Calculations on a substitutional N impurity at the O site (N_O) (site 2 of 2) in rhombohedral Gd3YO6 (gadolinium yttrium oxide) in R-3, No. 148 (8.33% N) with DFT (PBEsol) yield a unit-cell parameter a of 9.638 Å, a c of 11.44 Å, a ⟨d_NN⟩ (dopant site, 4-fold coordination) of 2.374 Å and a relative variation of the volume per atom of 0.811 %.